First-principles data

formula, symmetry, case, method, remark, result, experiment
Heusler SnMnNi2, Fm-3m, "(111) in-plane biaxial strain of +1.6%, no out-of-plane cell relaxation", DFT-PBEsol, -, electronic DOS in a window of about ±0.2 eV centered on the Fermi energy 0.656 states/eV per atom; average Fermi velocity 4.401 10⁵ m/s; spin polarisation in the vicinity of the Fermi level -27.09 %; maximum local spin moment 3.425 μB; energy relative to the unstrained structure 7.317 meV/atom; mean in-plane normal stress in the tension-positive convention 5.668 GPa, -
ZrGe2N4, R3m, -, DFT-PBEsol, -, calculated Eg 0.74 eV, -
rhombohedral Hf2CN, R-3m, -, optB88-vdW, -, electronic DOS in a window of about ±0.2 eV centered on the Fermi energy 0.216 states/eV per atom; average Fermi velocity 9.312 10⁵ m/s, -
tetragonal Y2O3, P-421c, -, DFT-r2SCAN, doubtful, mh* (harmonic average over directions) 3.774 m_e, -
beta-MoSi2, -, -, DFT-r2SCAN, -, bulk elastic modulus 222 GPa, MoSi2 (I4/mmm): bulk modulus = 210 GPa
tetragonal RuZrSr2O6, I4/m, "(001) in-plane biaxial strain of +2%, no out-of-plane cell relaxation", DFT (LDA), -, calculated Eg 0.00 eV, -
Mg2CdCaS4, Cm, -, DFT-PBEsol, -, E_f -1.31 eV per atom, -
HfTi4CN4, Imm2, -, PET-MAD-S 1.6 (machine-learned potential), -, lowest zone-center optical phonon frequency (negative if imaginary) 132.9 cm^-1, -
orthorhombic Al4CuAu, Cccm, -1.2% [100] uniaxial strain, DFT-PBEsol, -, distance from Cu to its farthest first-shell neighbor 2.655 angstrom; average strain perpendicular to the loading direction 0.322 %, -
tetragonal Ni8PtFe2Mn, P4mm, -, PET-OMat-S (machine-learned potential), without LO-TO splitting, maximum zone-center phonon frequency (no LO-TO splitting) 276 cm^-1, -
monoclinic TaVSi4, C2/m, -, DFT-r2SCAN, -, E_f -0.35 eV per atom, -
CdSiN2, R3m, -0.5% biaxial strain in the (0001) plane, DFT-PBEsol, -, out-of-plane strain ε⊥ for the (0001) orientation 0.263 %, -
hexagonal MoAs, P63/mmc, -, SevenNet-l3i5 (machine-learned potential), -, average volume per atom 16.3 Å3/atom, -
cubic NbN, Fm-3m, at a pressure of 9 GPa, DFT-PBEsol, -, lattice parameter a 4.341 angstrom; ρ_calc 8.679 g/cc; mean NN distance 2.171 angstrom; average of the 6 shortest interatomic distances from the Nb site 2.171 angstrom, "NbN (NaCl type, Fm-3m) at ambient pressure: a = 4.394 Å (298 K); NbN (cubic, Fm-3m) at ambient pressure: density = 8360 kg/m³, or 8.36 g/cm³"
Si, -, sheet, GFN1-xTB (tight binding), -, lowest zone-center optical phonon frequency (negative if imaginary) -104.1 cm^-1, -
orthorhombic TaNbSiGe, Pmmm, -, PET-MAD-S 1.6 (machine-learned potential), -, arithmetic mean of the Voigt and Reuss shear moduli 62.22 GPa; polycrystalline Young's modulus (Hill) 165.2 GPa; Poisson's ratio νH in the Hill approximation 0.327; longitudinal sound speed in the polycrystalline material 5.056 km s⁻¹; vt (polycrystal) 2.562 km s⁻¹; elastic-constant Debye temperature TD 336.5 K, -
Sc3TaO7, Cmmm, -, MACE-MPA-0+D3(BJ) (machine-learned potential), -, bulk elastic modulus 179 GPa, -
CaNSe3, R-3, -, PBE+D3(BJ), -, lattice parameter a 6.282 angstrom; length of lattice vector c 19.28 angstrom; ρ_calc 4.401 g/cc; mean NN distance 2.090 angstrom, -
InBiSe2, R-3m, -, PET-OMat-S (machine-learned potential), -, E_f -0.39 eV per atom, -
tetragonal perovskite TiBaO3, -, "(100) biaxial strain, ε = -1.5%", rigid-ion Morse (force field), doubtful, energy relative to the unstrained structure 3.938 meV/atom; mean in-plane normal stress in the tension-positive convention -3.368 GPa, -
orthorhombic Fe4O3F5, Cmcm, -, DFT-PBEsol, not the ground state, average volume per atom 10.9 Å3/atom, -
monoclinic VTaAl2O8, Cm, -, DFT-PBEsol, -, lowest zone-center optical phonon frequency (negative if imaginary) -111.0 cm^-1, -
monoclinic TaScO4, C2/c, -, SevenNet-l3i5+D3(BJ) (machine-learned potential), -, average volume per atom 11.1 Å3/atom, -
trigonal ZrTiS4, P3m1, "under uniaxial strain of +1.5% in the [11-20] direction, other dimensions fixed", PBE+D3(BJ), without LO-TO splitting, maximum zone-center phonon frequency (no LO-TO splitting) 359 cm^-1, -
tetragonal Pd2AgCo2Si5, P4mm, -, TPSS, -, electronic DOS in a window of about ±0.2 eV centered on the Fermi energy 0.500 states/eV per atom, -
A15 Ti3Ir, Pm-3n, -2% biaxial strain in the (111) plane, DFT-r2SCAN, -, electronic DOS in a window of about ±0.2 eV centered on the Fermi energy 1.146 states/eV per atom; energy relative to the unstrained structure 2.753 meV/atom; mean in-plane normal stress in the tension-positive convention -3.130 GPa, -
trigonal Cd2STe, P3m1, -, DFT-PBEsol, -, E_f -0.45 eV per atom, -
orthorhombic AlGa2N2Sb, Imm2, -, DFT-PBE, -, electronic DOS in a window of about ±0.2 eV centered on the Fermi energy 0.197 states/eV per atom, -
Cd2Mg2S3Se, Pmm2, -, MS2, doubtful: it includes the strain energy of another functional's geometry, E_f -1.04 eV per atom, -
orthorhombic CuAgO, Cmme, +3.6% [001] uniaxial strain, DFT-PBE, -, average volume per atom 15.9 Å3/atom, -
rhombohedral WVN2, R-3m, lattice fixed to that of ZrWN2, DFT-PBEsol, -, mean NN distance 2.200 angstrom; average of the 6 shortest interatomic distances from the V site 2.191 angstrom, -
tetragonal AgCsO, I4/mmm, -, DFT-PBEsol, -, mh* (harmonic average over directions) 2.261 m_e, -